Calculated properties

OFR2 gives CdO (110) [I4/mcm] (10.8 Å film) (remark: doubtful: it includes the strain energy of another functional's geometry) a γ_surf of 0.69 J m⁻². Experimentally, CdO (Fm-3m) has a mean surface energy of 0.5 J/m² (rough surface enthalpy from heat of dissolution of powder, heat of solution calorimetry).
HSEsol+SOC gives the (0001) surface of CoPt2Al4 [R-3m] (20.3 Å film) (remark: doubtful: it includes the strain energy of another functional's geometry) a γ_surf of 1.64 J m⁻².
r²SCAN+SOC predicts that Mg4Sr (110) [I4/m] (5.1 Å film) (remark: doubtful: it includes the strain energy of another functional's geometry) has a γ_surf of 0.65 J m⁻².
HSE12s gives MgCaBa6 (100) [I4/mmm] (6.4 Å film) (remark: doubtful: it includes the strain energy of another functional's geometry) a γ_surf of 0.29 J m⁻².